{"compound": "lizardite Mg3Si2O5(OH)4", "space_group": "P6_3cm, #185", "method": "r2SCAN+rVV10", "electron density of states mass [m_e]": 0.52, "effective density of conduction states at 300 K [per cm³]": 9.3e+18, "distance to the next conduction band [eV]": 0.39, "hole mass [m_e]": 4.2, "hole density of states mass [m_e]": 10, "effective density of valence states at 300 K [per cm³]": 7.9e+20}